Computed values

DFT (r2SCAN) run on Ni2SnSb (P-6m2) finished: 589 nm reflectivity = 52.92 %, n(589 nm) = 2.624, Im(ñ) at 589 nm = 3.026, n(193 nm) = 1.112, Im(ñ) at 193 nm = 2.110
DFT-PBEsol run on La2MnFeO6 (R-3) finished: 589 nm reflectivity = 25.25 %, n(589 nm) = 1.771, Im(ñ) at 589 nm = 1.341, n(193 nm) = 2.120, Im(ñ) at 193 nm = 1.145
r2SCAN+rVV10 run on CaO4 (P2/m) finished: 589 nm reflectivity = 38.56 %, n(589 nm) = 0.287, Im(ñ) at 589 nm = 0.462, n(193 nm) = 1.978, Im(ñ) at 193 nm = 0.258
DFT-PBEsol run on MoSbF6 (R-3) finished: 589 nm reflectivity = 11.38 %, n(589 nm) = 1.965, Im(ñ) at 589 nm = 0.280, n(193 nm) = 1.480, Im(ñ) at 193 nm = 0.120